DFT results

Calculations on LiAgSe (space group P4/nmm) with MACE-MPA-0 (machine-learned potential) yield a C11 of 73.33 GPa, a C12 of 30.42 GPa, a C13 of 28.37 GPa, a C33 of 59.18 GPa, a C44 of -17.42 GPa and a largest normal-mode wavenumber at the simulation cell's Brillouin-zone center of 372.0 cm⁻¹. Calculations on YAl2InN4 (space group P2/m) with DFT-PBEsol yield an electron band mass of 0.31 m_0. Calculations on Zr$_{6}$NiTe$_{2}$ (space group P-62m) (under biaxial strain of +2.4% in the (0001) plane) with DFT-PBEsol (remark: doubtful) yield a d$_{max}$ from Zr to its first coordination shell of 3.302 Å. With PET-MAD-S 1.6 (machine-learned potential), we obtain for La$_{2}$AsF$_{2}$Cl (space group P4mm) a heat of formation of -3.18 eV per atom. Calculations on Fe$_{3}$Ni$_{2}$ (space group P4/mmm) (under biaxial strain of -1.2% in the (001) plane) with DFT-PBE yield a D(E) averaged from about 0.2 eV below to about 0.2 eV above E$_{F}$ of 0.678 states/eV per atom, a spin polarization near the Fermi level of -27.47 %, a max. atomic spin moment m$_{s}$ of 2.584 Bohr magnetons, an E$_{strained}$ − E$_{unstrained}$ of 2.155 meV atom⁻¹ and an average in-plane stress (tensile positive) of -2.541 GPa. Experimentally, unstrained Fe0.6Ni0.4 (alloy, Fm-3m) has an ordered moment of 2.44 μB (polycrystal, for Fe, 298 K, disordered, neutron scattering). With PBE+U, we obtain for MgMn4O5 (space group P3m1) a lattice parameter a of 3.433 Å and a c-axis length of 26.91 Å. With DFT-PBE, we obtain for dhcp Cu (+1.5% strain applied along the [11-20] axis) (remark: doubtful: it includes the strain energy of another functional's geometry) an E$_{strained}$ − E$_{unstrained}$ of -3.926 meV atom⁻¹. Calculations on Sb$_{7}$GaP$_{4}$As$_{4}$ (space group Pmm2) with PET-OMAD-S (machine-learned potential) (remark: without LO-TO splitting) yield a maximum zone-center phonon frequency (no LO-TO splitting) of 271 cm⁻¹. With r2SCAN+rVV10, we obtain for NbMo3S8 (space group Imm2) (+0.5% biaxial strain in the (001) plane) (remark: doubtful) a D(E) averaged from about 0.4 eV below to about 0.4 eV above E$_{F}$ of 0.228 states/eV per atom. Calculations on ScGaO3 (space group P63/mmc) with DFT-PBEsol yield a heat of formation of -2.80 eV per atom. With PBE+D3(BJ), we obtain for PtS$_{2}$ (space group P-3m1) a lattice parameter a of 3.584 Å, a c-axis length of 4.644 Å, a theoretical density of 8.329 g/cm3 and an average nearest-neighbour interatomic distance of 2.396 Å. In the lab, it shows a = 3.55 Å (CdI2 type) and a density of 7.66 g/cm³ (298 K). With MACE-MPA-0 (machine-learned potential), we obtain for SnPbGe2 (space group P-4m2) (-1% biaxial strain in the (110) plane) an average volume per atom of 30.1 Å3/atom. Calculations on SnGeSiN4 (space group Pm) with rSCAN yield an electron band mass of 0.28 m_0. Calculations on LaPtBi (space group F-43m) (on the lattice of LuPtBi) with DFT-HSE06 yield a calculated direct band gap of 1.087 eV. Calculations on Cd2SeTe (space group C222) (C222 order) with bond-order (force field) yield an average volume per atom of 30.6 Å3/atom. Calculations on Fe$_{2}$NiB$_{3}$ (space group Cmcm) (under biaxial strain of -3% in the (001) plane) with DFT-PBE yield a d$_{max}$ from B to its first coordination shell of 2.176 Å and an ε$_{⊥}$ (normal to the (001) plane) of 3.217 %.